Calculated properties

We ran r²SCAN+rVV10 on CsCeAuSe3 (space group Cmcm) and found that its magnetization M is 0.00 μ_B/atom.
When intermetallic CeFe₃Pd₁₂ (space group R-3m, No. 166) is calculated with DFT-r2SCAN, the maximum local moment m_max is 3.66 μ_B, the net magnetization is 0.63 T, the magnitude of the spin polarisation P at the Fermi energy is 30 % and the energy of the lowest non-ferromagnetic order relative to the ferromagnetic state is 24 meV per magnetic atom.